Calculated properties

compound	case	theory	remark	d_min(Ir–Ir) [Å]	maximum Ir–Ir bond length [Å]	surface–adsorbate Ir–Si bond length [Å]
pristine Ir(111)	surface Ir atom (bonded to 9 Ir, and to Si of the adsorbate; 0.1 Å above the adsorbate-free surface's top heavy atom) beside intact adsorbed SiHCl3, surface coverage 0.98 nm⁻²	r2SCAN+rVV10	partly dissociated, with a bond stretched by over 18%; at best metastable, as a reacted form is lower	2.70	2.78	2.30